F_O in a-InGaZnO4 (cooling rate 3 K/ps), averaged over sites by DD-PBE0 (remark: a learned potential made the glass; not checked against measurements; some of the neutral vacancies are shallow in r2SCAN, and may ionise in a larger cell) -> Fermi level, counted upwards from the conduction band minimum, at which the ion takes two electrons and parts into a neutral O vacancy and a distant ion (charge +1) 0.25 eV